formula; method; remark; rate constant k_hop(25 °C) per path, easiest direction [s⁻¹]; rate constant k_hop(100 °C) per path, easiest direction [s⁻¹]; rate constant k_hop(250 °C) per path, easiest direction [s⁻¹]; rate constant k_hop(400 °C) per path, easiest direction [s⁻¹]
lone molybdenum atom on ruthenium (0001) carrying 25% of a monolayer of iodine; transition-state theory on RPBE with r2SCAN+rVV10's prefactor; "not checked against measurements; the added element's arrangement is assumed"; 5900; 340000; 3.4e+07; 4.4e+08